DFT results

amorphous In-Ga-Zn-O (In:Ga:Zn = 4:1:1), In atom (bonded to 5 O at 2.06 to 2.24 Å), undefected host, quenched structure no. 1 | LAK on r²SCAN geometries (remark: such values missed their lab check, which had only other elements; a learned potential made the glass) | QCC C_Q for In-115 277 MHz
perovskite SrTiO3 with 1 Ti replaced by Zr in a supercell of 4 formula units, (001) layer biaxially strained by +1%, P1 space group, pseudocubic a axis no longer than b | r²SCAN+rVV10 (remark: this method missed its lab check; for one orientation of the dopants; the cell is polar, so this may be a frozen ferroelectric's response; r2SCAN+rVV10 missed a lab check of how strain shifts anatase's soft mode; omits the quantum motion that keeps real SrTiO3 non-polar) | soft-mode frequency ω_s in the a direction 136 cm⁻¹ | soft-mode frequency (E ∥ b) 45 cm⁻¹ | soft-mode frequency along the c axis 154 cm⁻¹ | soft-mode dielectric strength normalised to the sum over all polar phonons (E ∥ a) 0.13 | soft-mode fraction of the ionic dielectric constant along b 0.13 | soft-mode fraction of the ionic dielectric tensor component ε_ion,cc 0.16